Computed values

We ran r2SCAN+rVV10 on Rb6Sn2S7 [P212121] and found that its normalized first moment of the occupied S 3p projected density of states about the VBM is -1.05 eV.

When CsRbMoS4 [P21/m] is calculated with r2SCAN+rVV10, the normalized first moment of the occupied S 3p projected density of states about the VBM is -1.65 eV.

We ran r2SCAN+rVV10 on Cs2CaEuSb2 [P-4m2] and found that its normalized first moment of the occupied Sb 5s projected density of states about the VBM is -8.75 eV, its Sb 5p PDOS per atom integrated over occupied states is 4.5 and its normalized first moment of the occupied Sb 5p projected density of states about the VBM is -1.89 eV.

We ran r2SCAN+rVV10 on Al2SbSe4 [P4/nnc] and found that its normalized first moment of the occupied Se 4p projected density of states about the VBM is -2.35 eV.

We ran r2SCAN+rVV10 on ordered Cs0.5Na0.5GeBr3 [C2/c] and found that its normalized first moment of the occupied Br 4p projected density of states about the VBM is -1.91 eV.

When RhSbSe3 [Pnma] is calculated with r²SCAN, the normalized first moment of the occupied Se 4p projected density of states about the VBM is -3.33 eV.

We ran r2SCAN+rVV10 on K2MgSnS4 [I-4] and found that its normalized first moment of the occupied S 3p projected density of states about the VBM is -1.29 eV.

When ordered Cs0.5Rb0.5BBr4 [P-3] is calculated with r2SCAN+rVV10, the normalized first moment of the occupied Br 4p projected density of states about the VBM is -1.42 eV.

We ran r2SCAN+rVV10 on Ag2PuI6 [R3] and found that its normalized first moment of the occupied I 5p projected density of states about the VBM is -2.06 eV.

We ran r2SCAN+rVV10 on Ag2SiTe3 [Cc] and found that its normalized first moment of the occupied Te 5p projected density of states about the VBM is -2.94 eV.

When MnInCrS4 [Imma] is calculated with r²SCAN, the normalized first moment of the occupied Cr 3d projected density of states about the VBM is -2.09 eV, the S 3p PDOS per atom integrated over occupied states is 4.8 and the normalized first moment of the occupied S 3p projected density of states about the VBM is -2.71 eV.

We ran r2SCAN+rVV10 on NpHI2 [Cm] and found that its normalized first moment of the occupied I 5p projected density of states about the VBM is -2.79 eV.

When K2LiNpSe4 [P2/m] is calculated with r2SCAN+rVV10, the normalized first moment of the occupied Se 4p projected density of states about the VBM is -1.62 eV.

When K3Ga3As4 [Pnna] is calculated with r2SCAN+rVV10, the normalized first moment of the occupied As 4s projected density of states about the VBM is -9.94 eV, the As 4p PDOS per atom integrated over occupied states is 4.0 and the normalized first moment of the occupied As 4p projected density of states about the VBM is -1.97 eV.

We ran r2SCAN+rVV10 on Li3LaTe3 [R-3] and found that its normalized first moment of the occupied Te 5p projected density of states about the VBM is -1.35 eV.

We ran r2SCAN+rVV10 on SrBi2Te4 [Cmcm] and found that its normalized first moment of the occupied Te 5p projected density of states about the VBM is -1.80 eV.

We ran r2SCAN+rVV10 on KIn2Sn2Br7 [Imm2] and found that its normalized first moment of the occupied Sn 5s projected density of states about the VBM is -5.80 eV, its Sn 5p PDOS per atom integrated over occupied states is 1.6, its Br 4p PDOS per atom integrated over occupied states is 5.4 and its normalized first moment of the occupied Br 4p projected density of states about the VBM is -2.97 eV.

When KMgInBr6 [P-31c] is calculated with r2SCAN+rVV10, the normalized first moment of the occupied Br 4p projected density of states about the VBM is -1.13 eV.

When SrSnTe2 [P4/mmm] is calculated with r2SCAN+rVV10, the normalized first moment of the occupied Te 5p projected density of states about the VBM is -2.33 eV.

We ran r2SCAN+rVV10 on CsAcTe4 [P4/nbm] and found that its normalized first moment of the occupied Te 5s projected density of states about the VBM is -10.95 eV, its Te 5p PDOS per atom integrated over occupied states is 4.4 and its normalized first moment of the occupied Te 5p projected density of states about the VBM is -2.44 eV.

When Rb3KU2Te6 [C2/m] is calculated with r2SCAN+rVV10, the normalized first moment of the occupied U 5f projected density of states about the VBM is -0.69 eV, the Te 5s PDOS per atom integrated over occupied states is 1.7, the normalized first moment of the occupied Te 5s projected density of states about the VBM is -10.12 eV, the Te 5p PDOS per atom integrated over occupied states is 4.7 and the normalized first moment of the occupied Te 5p projected density of states about the VBM is -1.70 eV.

When InSeS [P21/c] is calculated with r2SCAN+rVV10, the normalized first moment of the occupied S 3p projected density of states about the VBM is -2.19 eV.

When Ag3PaCl8 [C222] is calculated with r2SCAN+rVV10, the normalized first moment of the occupied Cl 3p projected density of states about the VBM is -2.91 eV.

When TlSeS [C2] is calculated with r2SCAN+rVV10, the normalized first moment of the occupied S 3p projected density of states about the VBM is -4.23 eV.